Calculated properties

the gas-phase oxidative addition Rh(hfac)(CO)2 + H2O → RhH(hfac)(OH)(CO)2, hfac: hexafluoroacetylacetonate; transition-state theory with Eckart tunneling on ωB97M-V//ωB97X-D3(BJ) (remark: this method missed its lab check on rates; may be far slower at low pressure); base-10 logarithm of the limiting high-pressure rate constant k∞ in cm³ molecule⁻¹ s⁻¹ at 100 °C -38.0; base-10 logarithm of the limiting high-pressure rate constant k∞ in cm³ molecule⁻¹ s⁻¹ at 200 °C -32.7; base-10 logarithm of the limiting high-pressure rate constant k∞ in cm³ molecule⁻¹ s⁻¹ at 300 °C -29.2; base-10 logarithm of the limiting high-pressure rate constant k∞ in cm³ molecule⁻¹ s⁻¹ at 400 °C -26.7
outward diffusion of S at the Mo(111) surface, 1.9 S atoms/nm², from its most stable site 2.15 to 4.3 Å deep to that on the surface; BEEF-vdW on rescaled rev-vdW-DF2 geometries (remark: not checked against measurements; metastable, as a structure with a displaced host atom lies over 1 eV lower; the saddle leads to a state with a displaced host atom; not the effective barrier, as the route passes a lower minimum that would trap the atom); energy of the saddle point relative to the starting site, without zero-point energy 0.60 eV
molybdenite (MoS2) (space group P6_3/mmc), carbon at the sulfur position, μ_tot(q = 0) = 0 μB, μ_tot(q = -1) = 1 μB; r²SCAN (remark: such values missed their lab check); E_rel (q = 0, from the q = -1 geometry) 0.08 eV; Huang–Rhys factor S for relaxation in charge state 0 from the geometry of charge state -1 2.4; ħΩ (charge 0, 0/-1 configuration coordinate) 32 meV; E_rel (q = -1, from the q = 0 geometry) 0.10 eV; Huang–Rhys factor S for relaxation in charge state -1 from the geometry of charge state 0 2.6; ħΩ (charge -1, 0/-1 configuration coordinate) 37 meV
the transition state of the gas-phase addition MoO2Br2 + HCOOH → MoO(HCOO)(OH)Br2, singlet path; ωB97X-D3(BJ); H···O separation in the bond undergoing cleavage 1.82 angstrom; order of the breaking hydrogen-oxygen bond from Mayer analysis 0.07; forming Mo–O bond length 2.01 angstrom; forming-bond Mo-O Mayer BO 0.73; forming H–O bond length 0.99 angstrom; forming-bond H-O Mayer BO 0.86
vitreous Y2Si2O7, reaction Si-O + NH3 → Si-NH2 + H-O of one molecule with one Si-O bond, attack on Si with 4 O ligands, at one bond of length 1.61 Å selected for a low TS, leaving O attached to 1 Si and 2 Y at 120° and 130° relative to the bond; PBE0-D3(BJ) on r2SCAN+rVV10 geometries (remark: barely checked against measurements; a learned potential made the glass; other bonds change too; probably about 0.2 eV too low, to judge by coupled cluster on molecules; the search is unsure in glasses with a metal; includes the molecule's move from another atom, where it may react more easily; the attacked bond doesn't fully break; a higher saddle may lie on the way); activation energy relative to the molecule's lowest-energy state next to the bond 1.47 eV
Si2Ti (space group Fddd), random distribution of Ta on the Ti sublattice, defect-to-lattice-site ratio 6.2:100, corresponding to 19% of the titanium positions; r2SCAN on PBEsol geometries; approximate relative contribution of titanium to the PDOS at EF 70 %; approximate relative contribution of silicon to the PDOS at EF 18 %; approximate relative contribution of tantalum to the PDOS at EF 12 %
hydrogen incorporated at one Si lattice site 2.7 Å beneath the IrSi(011) surface (Si-terminated), b < a < c setting; RPBE on rescaled rev-vdW-DF2 geometries (remark: the same calculation in rev-vdW-DF2 missed its lab check on pure metals; reference state: a whole plane shifted sideways, so it may depend on the slab's size); E_segr from a like site at 4.5 Å depth to this site (negative if exothermic) 0.05 eV
an O vacancy with added H near the interface of HfO2 on GaN(0001), 0.8 Å into the amorphous HfO2 from interface 1, the Ga face, (0001), of GaN against HfO2; TASK (remark: one site in one model; shallow levels aren't counted; the passivant doesn't stay bonded at the defect; includes a wider rearrangement of the stack); energetically favoured charge state with EF at the top of the GaN valence band 3 e; stable defect charge state at EF = EC of GaN 1 e
hydroxylated m-ZrO2(001) slab with 7.5 bridge-bonded OH per nm² of surface, O atom (in C9H21O3Ti; bonded to C and Ti; one of 2 alike) of the adsorbed product of the step O-H* + Ti(OiPr)4 → O-Ti(OiPr)3* + iPrOH, adsorbate coverage of 0.93 per nm²; HSE06 ΔSCF on r2SCAN+rVV10 geometries (remark: not checked against measurements; the product may have lower forms); O 1s BE shift vs. O bound to C and Ti in TTIP vapor -0.53 eV
CH3CH2OH* dissociation into CH3CHOH* + H* on the Ru(0001) surface at an acac coverage of 2.5 nm⁻², 1.59 nm² cell, acac: acetylacetonate; RPBE//rev-vdW-DF2 (remark: the clean surface's cell may differ in width); TS energy shift, covered minus clean surface, gas-referenced 0.35 eV
S-substituted tetragonal ZrO2 (P42/nmc) with S on 3.12% of the anion sites, variable-cell relaxation to zero stress, Zr32O62S2 supercell; HSE06 on r2SCAN+rVV10 geometries (remark: not checked against measurements; the tetragonal cell is distorted, and is tetragonal only on average); calculated electronic band gap (counting any defect levels) 4.04 eV
in-plane migration of the substitutional Ge plus Al-site vacancy pair along the Σ3 (112)[1-10] symmetric tilt boundary of IrAl with the CsCl structure; r²SCAN (remark: not checked against measurements); energy change on moving the defect from bulk IrAl to the boundary (negative if energetically favourable) -0.33 eV
single In adatom at an A step (with a square microfacet) of Ni(111); r2SCAN+rVV10; step-foot site energy referenced to the terrace -0.705 eV
a single Na adatom on θ-TaN(0001), with a full layer of NH in the places of the next N; r2SCAN+rVV10 (remark: this method missed its lab check on metal adatoms; the program warned about an electronic state; the slab's magnetism may be an artefact; an idealized termination); adatom adsorption energy E_ads (gas-phase atom as zero, negative if bound) -1.519 eV
originally pristine wurtzite-type ZnO(10-10) surface carrying 8.9 H adatoms per nm², reaction 1/2 H2(g) → H(surface), in-plane supercell area: 1.34 nm2; rev-vdW-DF2//r2SCAN+rVV10 (remark: not checked against measurements); average ΔE of reaction over the coverage range from 6.0 per nm² to the present coverage -0.23 eV
amorphous-phase Ga2O3, O atom (bonded to 3 Ga; 2.66 Å from the defect) at an O vacancy with one H 2.1 Å away (charge -1; as H on metal; the missing O was bonded to 3 Ga; the metals nearest to the vacant site are Ga at 1.4 Å, Ga at 1.6 Å, Ga at 2.2 Å, Ga at 3.2 Å and Ga at 3.6 Å); HSE06 on r2SCAN geometries (remark: such values missed their lab check; a learned potential made the glass; metals trap two of the electrons); NQCC C_Q for ¹⁷O 5.52 MHz
InAlP2 (P-4m2) with 1.56% Se substitution for P (3.4×10²⁰ cm⁻³), non-SOC calculation, ordered alloy host at its undoped r2SCAN lattice constants, periodic neutral impurity array; r²SCAN (remark: not checked against measurements); cell volume times rms matrix element of the dopant potential between conduction states separated by 1.11 Å⁻¹ and lying 0.14 eV from the band edge 95 eV Å³
Ge(111) surface with H termination, reaction SiH3CH3(g) + H* → SiH2CH3* + H2(g) (exchange with a surface group; the two bonds swap partners) at a surface Ge atom, 1.25 nm² simulation cell; rev-vdW-DF2//r2SCAN+rVV10 (remark: not checked against measurements); activation energy from the adsorbed state 2.15 eV; TS energy vs. separated reactants 1.98 eV; ΔE‡_rev (adsorbed products) 2.40 eV; energetic span δE, max(Ej − Ei) with state j after state i, desorption included 2.15 eV
rutile O2Sn, gold at the tin position, μ_tot(q = +1) = 0 μB, μ_tot(q = 0) = 1 μB; HISS + one-dimensional multiphonon theory with HSE06 coupling (remark: from an extrapolated curve; such values missed their lab check badly, and real capture can be far faster); direct MPE electron capture cross section at 300 K (initial charge +1) 9.4e-15 cm²
wurtzite AlN (space group P63mc), Pd on Al's site, charge -2, spin 1/2, about Cs symmetry, nucleus: Al with 4 N at 1.82 to 1.92 Å, 3.09 Å from the atom with the most spin; DD-PBE0 on HSE06 geometries (remark: the isotropic part lacks core polarization); a_iso(²⁷Al) -5.17 MHz; ²⁷Al dipolar hyperfine coupling b (A∥ = a_iso + 2b) 0.52 MHz
α-cristobalite SiO2(101) with 4.9 single silanols per nm², band of the torsion of OH bonded to Si (one mode per cell) at the reacting site after the step O-H* + HfI4 → O-HfI3* + HI, 1.6 nm² cell; r2SCAN+rVV10 (remark: such values missed their lab check in r2SCAN+rVV10; the product may have lower forms); harmonic frequency 461 cm-1; harmonic frequency ω of the deuterated analog (D for H) 329 cm-1
free-standing (010) slab of polar orthorhombic (Pca21) Hf0.5Zr0.5O2 with 6 cation layers, polar axis c, Hf and Zr in alternate planes, 2×1 cell, bare, doped with 1 Ge for Hf per 53 Å² cell, dopants in the second cation layer; r2SCAN on r2SCAN+rVV10 geometries (remark: not checked against measurements); Ge solution energy with rutile GeO2 as reactant and monoclinic HfO2 as product -0.176 eV per Ge; dopant-induced shift in the vacuum-level step ΔE_vac (dopant side minus far side) 0.16 eV
aqueous SiH2F-GeH3 + OH⁻ reaction (Si–Ge cleavage, SiGe cluster model), 3 additional explicit water molecules, 1 M etchant, associative mechanism; PBE0-D3(BJ)/SMD//B3LYP-D4 (remark: this method missed its lab check; rough, as its top isn't a saddle; ωB97M-V's barriers for Ge and SiGe are far above those from measured etch rates); log10 of the per-bond transition state theory rate in s⁻¹ at 25 °C in 1 M etchant 7.3
monoclinic HfO2 (space group P2_1/c), tungsten at the hafnium position complexed with an oxygen vacancy, charge -1, spin 3/2, on the O site with 3 Hf at a mean 2.08 Å, about C1 symmetry, nucleus: W with 5 O at 2.02 to 2.68 Å, part of the defect and with the most spin; HSE06 (remark: transition-metal guests' couplings missed their lab check; much of the isotropic part may be the PAW potential's error; the PAW potential made test molecules' isotropic parts too large; the orbital term is left out, and may be large; the isotropic part lacks core polarization; in a test radical the isotropic part was over 25% off the all-electron value); ¹⁸³W hyperfine tensor principal value of smallest magnitude -88.1 MHz; ¹⁸³W hyperfine tensor principal value of intermediate magnitude -93.2 MHz; ¹⁸³W hyperfine coupling Azz (principal component with the largest absolute value) -95.5 MHz
BN (space group F-43m), magnesium at the boron position complexed with sulfur at the nitrogen position, charge state 0; r²SCAN (remark: such values missed their lab check); mean initial-state N 1s binding energy shift of 3 atoms at 2.1 Å from the defect centre, relative to the pristine crystal -1.70 eV; mean initial-state N 1s binding energy shift of 2 atoms at 2.9 Å from the defect centre, relative to the pristine crystal 0.12 eV; mean initial-state N 1s binding energy shift of 3 atoms at 3.4 Å from the defect centre, relative to the pristine crystal 0.29 eV
amorphous indium zinc oxide with an atomic In:Zn ratio of 1:5, O atom (bonded to 4 Zn; 2.84 Å from the defect) at an O vacancy holding one H (charge +1; as H on metal; the missing O was bonded to 2 In and 1 Zn; nearest metals Zn at 2.0 Å, In at 2.1 Å, In at 2.5 Å, Zn at 2.8 Å and Zn at 3.2 Å); r²SCAN (remark: not checked against measurements; a learned potential made the glass; without the cell's charged background, about 0.2 eV higher per unit of positive charge; with the core hole its sign may differ); ΔEB(O 1s, initial state) with respect to the pristine-film O average 0.20 eV; initial-state ΔBE(O 1s) vs. the same atom without the defect 0.31 eV
bare (110) face of RuAl, C atom (in C14H17Ru; bonded to 2 C and Ru, and to Ru of the surface) of reacted Ru(EtCp)2 (split into C14H17Ru (on Al and Ru) and H (on Ru)), adsorbate coverage of 1.00 per nm²; PBEsol ΔSCF on r2SCAN+rVV10 geometries (remark: not checked against measurements; other products may be lower); core-level C 1s binding-energy shift (relative to C bonded to H, 2 C and Ru in gaseous Ru(EtCp)2, the higher in binding energy of 2 such, after adding the adsorbate-free surface's work function) -0.66 eV
W-site Ta at the symmetric tilt grain boundary with (103) boundary plane and [010] tilt axis in C11b WSi2, solute coverage of one atom per 1.00 nm²; GGA-PBEsol (remark: not checked against measurements); energy of the solute at its most stable segregation site minus that on a substitutional site in bulk WSi2 -0.09 eV
SiF3OCH3 + CH3OH → SiF2(OCH3)2 + HF (gas-phase protonolysis); CCSD(T)//ωB97X-D3(BJ) (remark: the same calculation in ωB97M-V missed its lab check on activation energies); Δ‡H at 298 K (singlet PES, referenced to separated reactants) 85.9 kJ/mol
interstitial P atom in the subsurface layers of the Si/Ti-terminated Ti5Si3(0001) slab, P in its lowest-energy position at depths up to 2.15 Å, 2.1 atoms nm⁻²; rev-vdW-DF2; Δr_max (host atoms) 0.22 angstrom; elastic strain energy stored in the host lattice 0.41 eV
polar orthorhombic (Pca21) ZrO2 with La on 12.5% of the cation sites and Mo on 6.25% of the cation sites, stress-free, one quasi-random Zr26La4Mo2O64 cell, uniform polarization reversal with oxygen crossing the cation planes, through Pbcm; r2SCAN+rVV10 (remark: not checked against measurements); polarization switching barrier 144.1 meV per formula unit; energy of the polarization-reversed state with respect to the starting state, for a fixed dopant arrangement 0.7 meV per formula unit; Psp (half the switching charge along c) 74.8 μC/cm²
amorphous In-Ga-Zn oxide (In:Ga:Zn = 1:1:4), O atom (neighbours Zn at 1.92 Å (which has 4 O), Zn at 1.97 Å (4 O), Zn at 2.03 Å (3 O), Zn at 2.04 Å (4 O); 3.44 Å from the defect) at an O vacancy (charge 0; the missing O was bonded to 4 Zn; nearest metals Zn at 1.6 Å, Zn at 1.9 Å, Zn at 1.9 Å, Zn at 3.0 Å and In at 3.6 Å); LAK ΔSCF on r2SCAN geometries (remark: not checked against measurements; a learned potential made the glass); O 1s chemical shift in binding energy, referenced to the average of all O sites in the defect-free film 0.16 eV